When the (001) facet of Ir5Rh4 (I4/mmm) (5.7 Å film) is calculated with vdW-DF, the work function is 4.98 eV.